First-principles data

Formula  Space group  Functional  Result
Mg3Mn2Zn3  Pn-3m  r²SCAN  mass density 4.82 g cm⁻³; energy above the lowest-energy combination of other phases 85 meV atom⁻¹; cohesion energy 2.03 eV/atom; density of states at the Fermi level 0.30 per eV per atom
Y2NiVO6  P21/c  r²SCAN  largest local moment 1.59 Bohr magnetons; μ<sub>0M</sub> 0.00 T; min(E<sub>non</sub>-FM) − E<sub>FM</sub> -18.2 meV per magnetic atom